{"compound": "scission of chemisorbed N(CH3)2 into adsorbed CH3NCH2 and adsorbed H on CsCl-type RuSi(110) with Ru/Si termination", "method": "RPBE//rev-vdW-DF2", "activation energy (Ea) relative to the adsorbed reactant state [eV]": 0.89}